First-principles data

With r2SCAN, we obtain for CuCo2As2O8 [P-1] a largest spin moment on one atom of 2.638 μB.

With HSE06, we obtain for the (10-10) surface of CsVMo2O8 [P-3m1] (4.9 Å film) a largest spin moment on one atom of 0.376 μB.

With SCAN+rVV10, we obtain for GdAlH6 [R-3m] a largest spin moment on one atom of 6.836 μB.

With PBEsol+SOC, we obtain for Rh incorporated on the Sn sublattice (Rh_Sn) in rock-salt SnTe [Fm-3m] (1/16 substitution) a largest spin moment on one atom of 0.364 μB and a largest orbital moment on one atom, in size of 0.045 μB.

With r2SCAN, we obtain for F incorporated on the O sublattice (F_O) (4-fold site) in FeCu3O6 [Cmmm] (1/18 substitution) (remark: not the ground state) a largest spin moment on one atom of 3.969 μB.

With HSE06, we obtain for a (11-20)-oriented BaCo2F6 surface [P-31m] (d_slab = 8.0 Å) a largest spin moment on one atom of 2.731 μB.

With PBEsol, we obtain for a neutral vacancy on the Br sublattice (V_Br) in NbOBrI2 [C2/m] (cell size N_atoms = 30) (remark: doubtful: differences from other cells or methods may come from unequal k-meshes, smearings or other settings) a largest spin moment on one atom of 0.581 μB.

With HSE06, we obtain for a (001)-oriented GdBiO4 surface [P2_1/c] (d_slab = 7.7 Å) a largest spin moment on one atom of 6.922 μB.

With AM05, we obtain for Mg2PbMnO6 [R3] a largest spin moment on one atom of 2.634 μB.

Calculations on a (010)-oriented CuGeO3 surface [P2_1/c] (d_slab = 6.8 Å) with HSE06 yield a largest spin moment on one atom of 0.733 μB.

Calculations on Li2MnBr4 [Cmmm] with LDA yield a largest spin moment on one atom of 4.602 μB.

Calculations on a 2D slab of NdBr3 [Cmcm] (thickness of 2 layers) with LDA yield a largest spin moment on one atom of 3.390 μB.